Calculated properties

## formation of [Rh(C₂H₃O₂)(H₂O)₅]²⁺ from [Rh(H₂O)₆]³⁺ and C₂H₃O₂⁻ in aqueous solution with release of H₂O, ligand, in any protonation state: acetate
r2SCAN-D4/SMD//B3LYP-D4 with no outer waters results
remark: the same calculation in ωB97M-V/SMD missed its lab check; the method's mean absolute error on like measurements is 10.1 log units
lg K for complex formation at 25 °C: 19.8

## monolayer ZrS2 on a polar monolayer of α-In2Se3-type Al2Se3, 1×1 on 1×1 cells, the polar layer strained to fit, the polar layer's dipole away from ZrS2, which lies on its sixfold side
rev-vdW-DF2 with spin-orbit coupling results
remark: not checked against measurements
zone-center VBM energy with the top-side vacuum level set to zero: -6.351 eV
fraction of the VBM state localized on layer 1 from the bottom: 97 %
fraction of the VBM state localized on layer 2 from the bottom: 3 %
M-point conduction-band minimum (CBM) measured from the upper-surface vacuum level: -5.517 eV
wavefunction weight on layer 1 from the bottom at the conduction band edge E_c: 3 %
wavefunction weight on layer 2 from the bottom at the conduction band edge E_c: 97 %

## HfZrO₄ (HZO) (Pc, #7), defect pair of a substitutional N impurity at the O site and a substitutional Al impurity at the Zr site (N(O)–Al(Zr)), polar orthorhombic phase, Hf and Zr in alternate (001) planes, charge +1, spin 1/2, on the O site with 1 Hf and 2 Zr at a mean 2.11 Å, about C1 symmetry, nucleus: O with 1 Al at 1.92 Å and 2 Hf at 2.06 to 2.13 Å, 2.68 Å from the atom with the most spin
r2SCAN on HSE06 geometries results
remark: in a test radical the isotropic part was over 25% off the all-electron value
¹⁷O hyperfine coupling (A_xx + A_yy + A_zz)/3: -6.24 MHz
¹⁷O anisotropic HFCC A_aniso (A∥ = A_iso + 2A_aniso): -3.54 MHz

## gas-phase reaction MoO2(acac)2 + Si(NH2)3 → MoO(acac)2 + Si(O)(NH2)3, second reactant: a molecular model of a K centre, which is a threefold Si with an unpaired electron; surface modeled: silicon nitride; acac: acetylacetonate
r2SCAN-D4//ωB97X-D3(BJ) results
remark: not checked against measurements; the pair has a much lower bound form, so the molecule may stay on the site instead
H(products) − H(reactants) at 298 K: 81.3 kJ mol⁻¹

## Sc/Mo co-substituted Pca2₁ ZrO₂ (Sc on 12.5% of cation sites, Mo on 6.25% of cation sites), no applied stress, Zr₂₆Sc₄Mo₂O₆₄ quasirandom supercell (one configuration), homogeneous reversal via polar-spacer layer interchange
DFT (PBEsol) results
remark: not checked against measurements; another path to the same state is lower
polarization switching barrier: 68.3 meV per formula unit

## clean Si(100) surface with the p(2×2) buckled-dimer reconstruction, one impact of a neutral 75 eV Ar atom, normal incidence, impact parameter 1.79 Å to a topmost Si and 0.84 Å to a second Si 1.4 Å below the top, T = 0 K
r2SCAN molecular dynamics results
remark: the slab is thin for this impact; one trajectory, not a mean
max. Ar depth relative to the highest host atom (positive below, negative above): 5.00 angstrom

## indiffusion of atomic fluorine at the silicon/titanium-terminated Ti₅Si₃(0001) surface, 10.4 F/nm² (5/cell), weakest-bound adatom, surface → subsurface (≤ 2.15 Å deep), most stable site of each, rest on the surface
r2SCAN+rVV10 + harmonic transition-state theory on rescaled rev-vdW-DF2 geometries and vibrations results
remark: not checked against measurements; the slab may have a lower magnetic state; metastable, as a structure with one of the layer's atoms under the surface lies lower
decadic logarithm of the 200 °C rate coefficient in s⁻¹: 0.0
decadic logarithm of the 300 °C rate coefficient in s⁻¹: 2.2
decadic logarithm of the 400 °C rate coefficient in s⁻¹: 3.8

## the gas-phase protolysis Hf(CH3O)3F + CH3OH → Hf(CH3O)4 + HF
ωB97X-D3(BJ) results
length of the newly formed Hf–O bond in the first product: 1.93 angstrom
Mayer bond index for the Hf-O bond formed in the first product: 0.98
Hirshfeld atomic charge of hafnium in product 1: 0.88 e
H-F bond length in the second product (bond formed by the reaction): 0.93 angstrom
Mayer bond order of the second product's new hydrogen–fluorine bond: 0.97

## amorphous In-Ga-Zn oxide (In:Ga:Zn = 2:1:2), O atom (bonded to 3 In and 1 Zn; 3.82 Å from the defect) at interstitial H (charge +1; as a hydroxyl; nearest metals Zn at 2.4 Å, Zn at 2.4 Å, In at 2.5 Å, In at 2.6 Å and Ga at 2.7 Å)
r2SCAN meta-GGA results
remark: not checked against measurements; a learned potential made the glass; without the cell's charged background, about 0.2 eV higher per unit of positive charge; with the core hole its sign may differ
ΔE_B(O 1s, initial state) with respect to the pristine-film O average: 0.31 eV
O 1s BE shift (initial state only, same atom, defective minus pristine): 0.15 eV

## reaction SiH₃CH₃* → SiH₂CH₃* + H* on Si-terminated PtSi(011) (axes b < a < c) precovered with 15.8 Si per nm², in-plane cell area 1.58 nm²
RPBE//rev-vdW-DF2 results
remark: not checked against measurements; the surface itself rearranges; the layer rearranges into a lower form than its reference; an adsorbed state may be short-lived; the search may have missed a lower arrangement of the layer
reaction energy with each species adsorbed separately: -1.07 eV

## the reaction Ru(dmpd)2* → Ru(CH3C(CH2)CHC(CH2)CH2)(dmpd)* + H* on Ru(10-15) precovered with 5.9 NH per nm², 1.69 nm² cell, dmpd: 2,4-dimethylpentadienyl
harmonic transition-state theory on RPBE//rev-vdW-DF2 results
remark: the layer rearranges into a higher form than its reference, and a lower one may exist; the search may have missed a lower arrangement of the layer; may be too fast, as any rise to the separated fragments isn't counted
log10 γ (reaction probability per gas-phase collision with the surface, no blocking by the layer, 300 °C): -25.6

## niobium at the coincidence-lattice interface of copper (111) with the nitrogen-terminated (0001) face of WC-type TaN, ground-state solute site, one solute per 0.66 nm² of interface, lattice-matched at 4:3 surface cells with a 30° twist, TaN strained by -0.6% and -0.6%
r2SCAN meta-GGA results
remark: an idealized interface, with no sites tried inside the TaN; the two sides sheared, so it depends on the coverage
closest Nb-N separation at the solute atom: 1.99 angstrom
closest Nb-Cu separation at the solute atom: 2.58 angstrom
net Bader charge of the Nb solute: 1.79 e
Voronoi cell volume of the Nb solute: 11.2 Å^3